rev-vdW-DF2 predicts that monoclinic NbPtS2Se2 [Pm, no. 6] (under 3 GPa) has a DOS within ~0.2 eV of EF of 0.466 states/eV per atom. HSE gives monoclinic Co5NiGe4 [Pm, no. 6] a DOS within ~0.2 eV of EF of 0.184 states/eV per atom, a spin polarisation in the vicinity of the Fermi level of 20.96 % and a largest on-site spin moment of 2.057 μ_B.